Computed values

GGA-PBEsol run on TaWCo6 (P4/mmm), Nb_W, 1 in every 4 substituted finished: substitution energy = -0.45 eV
GGA-PBEsol run on ordered Ga0.8Al0.2N (I-4) finished: volume = 11.2 Å³/atom
GGA-PBE run on wurtzite aluminum phosphide (P6_3mc), O_P, 1 in every 18 substituted (remark: doubtful) finished: net spin moment of the cell = 0.254 μB, largest spin moment on one atom = 0.008 μB
LDA run on CuS2 (Pa-3), (001) surface, 11.5 Å film finished: work function = 5.36 eV
r²SCAN run on ordered RuGe0.25Si0.75 (R3), V_Ru[0] (next to 1 Ge, 6 Ru and 6 Si), 32 atoms per supercell finished: mean outward shift of the defect site's first shell of neighbours = -0.058 Å, largest shift of a host atom = 0.210 Å
SevenNet-0 (machine-learned potential) run on (10-10)-oriented wurtzite aluminum nitride surface (P6_3mc), 16.3-Å-thick slab finished: surface energy = 2.08 J/m2
TPSS run on Sc2InGaO6 (R3) finished: hole mass (harmonic mean over directions) = 1.466 m_e, energy of mixing from ScInO3 and ScGaO3 in the R32 structure = -2.835 meV/atom
rev-vdW-DF2 run on GeSb2Se4 (R3m), ultrathin sheet, 1L nanosheet finished: mean distance to the nearest neighbour = 2.785 Å, height between the outermost atoms = 10.53 Å, lattice constant a = 3.988 Å
GGA-PBEsol run on MoWO6 (P4mm) (remark: doubtful: the k-points may have missed a band edge, or a crossing of bands) finished: calculated widest gap near the Fermi level = 0.263 eV
SevenNet-0 (machine-learned potential) run on chalcopyrite zinc germanium phosphide (I-42d) finished: energy of formation = -0.22 eV/atom; vs expt.: formation enthalpy -96.7 kJ/mol
GGA-PBEsol run on (010)-oriented ordered AlP0.25As0.75 surface (Cm), 4.0-Å-thick slab finished: ionization energy = 5.80 eV
GGA-PBEsol run on ScAlN2 (P3m1), neutral N vacancy (next to 1 Al and 3 Sc), 36-atom cell finished: mean outward shift of the defect site's first shell of neighbours = -0.066 Å, largest shift of a host atom = 0.092 Å